Calculated properties

scandium cobalt gallium germanide (Sc3CoGa3Ge2) [#189], -1.5% uniaxial strain along [1-100] by GGA-PBEsol => electronic DOS in a window of about ±0.2 eV centered on the Fermi energy 0.304 states/eV per atom, E(ε) − E(0) 1.920 meV atom⁻¹, uniaxial tensile stress (negative in compression) -2.543 GPa
SSe5Ti2V [#156] by TM => electronic DOS in a window of about ±0.2 eV centered on the Fermi energy 0.382 states/eV per atom, spin polarisation in the vicinity of the Fermi level 47.78 %, max. atomic spin moment ms 1.210 μB
Ti-Nb-Cu compound Ti2NbCu6 [#191], at 4.5 GPa by GGA-PBEsol => electronic DOS in a window of about ±0.2 eV centered on the Fermi energy 0.518 states/eV per atom
Ir-Ni-Cu compound Ir3NiCu2 [#99], on the lattice of Co3NiCu2 by LDA => electronic DOS in a window of about ±0.2 eV centered on the Fermi energy 0.760 states/eV per atom
Cu2GeO6Sn [#25], -1.5% biaxial strain in the (001) plane, other dimensions held by OFR2 => electronic DOS in a window of about ±0.2 eV centered on the Fermi energy 0.471 states/eV per atom
Sr-Pd-Cu-Zn compound Sr4PdCuZn2 [#187] by HSE06+D3(BJ) => electronic DOS in a window of about ±0.2 eV centered on the Fermi energy 0.657 states/eV per atom
RuCu3Al5 [I-4m2], -1.2% uniaxial strain along [100] by OFR2 => electronic DOS in a window of about ±0.2 eV centered on the Fermi energy 0.464 states/eV per atom
RuPtGe2Si2 [R-3m] by WC => electronic DOS in a window of about ±0.2 eV centered on the Fermi energy 0.439 states/eV per atom
Fe-Pt-Ni compound FePt4Ni4 [#139], -1.6% uniaxial strain along [100] by vdW-DF2 => electronic DOS in a window of about ±0.2 eV centered on the Fermi energy 0.967 states/eV per atom, spin polarisation in the vicinity of the Fermi level -20.47 %, max. atomic spin moment ms 2.847 μB
cobalt aluminum silicide (Co2AlSi2) [#164] by HSE06 => electronic DOS in a window of about ±0.2 eV centered on the Fermi energy 0.219 states/eV per atom, Voigt–Reuss–Hill shear modulus 111.2 GPa, Young's modulus E in the Hill approximation 282.3 GPa, C11 349.9 GPa, C12 104.7 GPa, C13 123.7 GPa
AsS [P63/mmc], at 4.5 GPa by r²SCAN => electronic DOS in a window of about ±0.2 eV centered on the Fermi energy 0.419 states/eV per atom
Ag-Cu compound AgCu [#11], +0.75% uniaxial strain along [001] by r²SCAN => electronic DOS in a window of about ±0.2 eV centered on the Fermi energy 0.296 states/eV per atom, E(ε) − E(0) 0.224 meV atom⁻¹, uniaxial tensile stress (negative in compression) 0.748 GPa